First-principles data

Calculations on GeSiO4 [C222_1, orthorhombic] ((010) in-plane biaxial strain of -0.5%) with PBEsol yield a frequency of the lowest Γ-point optical mode (negative values denote imaginary frequencies) of 60.50 cm^-1.